With DD-PBE0 on HSE06 geometries, we obtain for a Fe–Zn defect pair (Fe<sub>i</sub>–Zn<sub>Si</sub>) in diamond cubic silicon in #227 (charge -1, spin 3/2, about C3v symmetry, nucleus: Si with 3 Si at 2.34 to 2.37 Å, 1 Zn at 2.42 Å and 1 Fe at 2.65 Å, 2.65 Å from the atom with the most spin, mean of 3 alike) a site spin magnetisation (Voronoi-cell integration) of 0.042 electrons.